r²SCAN+rVV10 predicts that AlVSeS3 (P21/m) has a largest site-resolved magnetic moment of 1.52 μB, a saturation magnetic polarisation J_s of 0.00 T and a FM stabilisation energy against the most favourable competing order of -1 meV per magnetic atom.
r2SCAN predicts that SrBe3O4 (P-62c) has a calculated direct band gap of 4.65 eV.
r2SCAN gives CrNi2Ir (I-4m2) an atomic volume of 11.9 Å^3/atom.
r2SCAN gives Sr2ZnGeS5 (Pbca) a D_calc of 3.70 g/cc, an energy above the lowest-energy combination of other phases of 14 meV per atom and an atomisation energy per atom of 4.11 eV per atom.